Computed values

| crystal | symmetry | system | theory | remark | anisotropic ¹⁹³Ir hyperfine constant b (A∥ = a + 2b) [MHz] |
|---|---|---|---|---|---|
| w-aluminum nitride | - | iridium-on-aluminum substitution, charge -1, spin 3/2, about C3v symmetry, nucleus: Ir with 4 N at 2.10 to 2.14 Å, part of the defect and with the most spin | DD-PBE0 on HSE06 geometries | transition-metal guests' couplings missed their lab check; the orbital term is left out, and may be large; the isotropic part lacks core polarization | 1.36 |
| β-Si3N4 | P63/m | interstitial Ir, charge -2, spin 1/2, about C3h symmetry, nucleus: Ir with 3 Si at 2.45 Å and 3 N at 2.57 Å, part of the defect and with the most spin | HSE06 | transition-metal guests' couplings missed their lab check; this charge is never the stable one; the orbital term is left out, and may be large; the isotropic part lacks core polarization; in a test radical the isotropic part was over 25% off the all-electron value | -2.77 |
| ZB gallium(III) arsenide | - | iridium-on-gallium substitution, charge +1, spin 1/2, about C3v symmetry, nucleus: Ir with 4 As at 2.38 to 2.40 Å, part of the defect and with the most spin | HSE06 | transition-metal guests' couplings missed their lab check; sensitive to the k-mesh; the orbital term is left out, and may be large; the isotropic part lacks core polarization; in a test radical the isotropic part was over 25% off the all-electron value | 23.1 |